Calculated properties

DD-r²SCAN + one-dimensional multiphonon theory with HSE06 coupling predicts that the S–Sn complex (S<sub>N</sub>–Sn<sub>Ga</sub>) in GaN (gallium(III) nitride) (net spin 0 μB at charge +2 and 1 μB at charge +1, in a metastable form at charge +2) (remark: the pair isn't bound at some charges; from an extrapolated curve; near or past the s-wave limit, so it only shows fast capture; such values missed their lab check badly, and real capture can be far faster) has an electron capture cross-section σ<sub>n</sub> at 300 K via direct multiphonon emission, defect charge q = +2 before capture of 2.6e-12 cm².
DD-r²SCAN predicts that Al on Si's site next to Si on N's site in β-Si3N4 in P63/m (on the N site with 3 Si neighbours at a mean 1.73 Å, net spin 1 μB at charge +3 and 0 μB at charge +2, in a metastable form at charge +3) (remark: it has rearranged away from the named sites; one charge is never the lowest (negative U); such barriers missed their lab check, and real ones can be far lower) has a classical barrier to hole trapping by the defect in charge state +2, from configuration-coordinate curves of 0.04 eV and a Marcus barrier for hole capture in charge state +2 of 0.04 eV.
ωB97M-V//ωB97X-D3(BJ) gives the gas-phase reaction TaHF<sub>4</sub> + H<sub>2</sub> → TaH<sub>2</sub>F<sub>3</sub> + HF a κ<sub>Eck</sub> at 100 °C for the highest-lying TS of 1, a κ<sub>Eck</sub> at 200 °C for the highest-lying TS of 1, a κ<sub>Eck</sub> at 300 °C for the highest-lying TS of 1 and a κ<sub>Eck</sub> at 400 °C for the highest-lying TS of 1.
r²SCAN on HSE06 geometries predicts that the C–C complex (C<sub>Al</sub>–C<sub>O</sub>) in α-aluminium oxide (charge 0, spin 1/2, about C1 symmetry, nucleus: O with 4 Al at 1.86 to 1.98 Å, 2.78 Å from the atom with the most spin) (remark: in a test radical the isotropic part was over 25% off the all-electron value) has an isotropic hyperfine interaction with the oxygen-17 nucleus of -17.5 MHz and a ¹⁷O dipolar hyperfine coupling T (A∥ = a<sub>iso</sub> + 2T) of -6.49 MHz.